Calculated properties

AlN, Mg–Mg complex ($\mathrm{Mg_{Al}}$–$\mathrm{Mg_{Al}}$), charge +1, spin 3/2, about C1 symmetry, nucleus: N with 2 Al at 1.87 to 1.88 Å and 2 Mg at 2.05 to 2.09 Å, with the most spin; r²SCAN on HSE06 geometries; quadrupolar coupling constant C$_Q$ for nitrogen-14 4.61 MHz; net unpaired spin inside the atomic Voronoi polyhedron 0.615 electrons
ZnO, Cu–N complex ($\mathrm{Cu_{Zn}}$–$\mathrm{N_{O}}$), charge +3, spin 1/2, about Cs symmetry, nucleus: N with 1 O at 1.25 Å and 1 Cu at 1.88 Å, part of the defect and with the most spin; r²SCAN on HSE06 geometries (remark: may be spin-contaminated); quadrupolar coupling constant C$_Q$ for nitrogen-14 -3.08 MHz; net unpaired spin inside the atomic Voronoi polyhedron 0.840 electrons
hexagonal BN, Be–Be complex ($\mathrm{Be_{B}}$–$\mathrm{Be_{B}}$), at the measured lattice, charge +1, spin 3/2, about C1 symmetry, nucleus: N with 2 B at 1.46 Å and 1 Be at 1.67 Å, 2.55 Å from the atom with the most spin; r²SCAN on HSE06 geometries; quadrupolar coupling constant C$_Q$ for nitrogen-14 3.49 MHz; net unpaired spin inside the atomic Voronoi polyhedron 0.529 electrons
GaN, Mn–Sn complex ($\mathrm{Mn_{Ga}}$–$\mathrm{Sn_{Ga}}$), charge +1, spin 2, about C1 symmetry, nucleus: N with 2 Ga at 1.94 to 1.95 Å, 1 Sn at 2.02 Å and 1 Mn at 2.06 Å, 2.06 Å from the atom with the most spin; r²SCAN on HSE06 geometries; quadrupolar coupling constant C$_Q$ for nitrogen-14 -1.52 MHz; net unpaired spin inside the atomic Voronoi polyhedron 0.092 electrons
m-HfO$_2$, Nb–N complex ($\mathrm{Nb_{Hf}}$–$\mathrm{N_{i}}$), charge +1, spin 1/2, about C1 symmetry, nucleus: N with 1 O at 1.33 Å, 1 Nb at 2.09 Å and 2 Hf at 2.21 to 2.46 Å, part of the defect and with the most spin; PBEsol on HSE06 geometries (remark: this charge is never the stable one; the sign means little, as η is near 1); quadrupolar coupling constant C$_Q$ for nitrogen-14 -4.00 MHz
β-Si$_3$N$_4$, substitutional vanadium on the Si site, charge -2, spin 3/2, about Cs symmetry, nucleus: N with 2 Si at 1.66 Å and 1 V at 2.00 Å, 2.0 Å from the atom with the most spin; r²SCAN on HSE06 geometries; quadrupolar coupling constant C$_Q$ for nitrogen-14 1.31 MHz; net unpaired spin inside the atomic Voronoi polyhedron 0.056 electrons
sinoite (Si$_2$N$_2$O), Al–Al complex ($\mathrm{Al_{Si}}$–$\mathrm{Al_{Si}}$), charge 0, spin 1, about C1 symmetry, nucleus: N with 1 Si at 1.73 Å and 2 Al at 1.86 to 1.87 Å, with the most spin; r²SCAN on HSE06 geometries; quadrupolar coupling constant C$_Q$ for nitrogen-14 5.09 MHz; net unpaired spin inside the atomic Voronoi polyhedron 0.780 electrons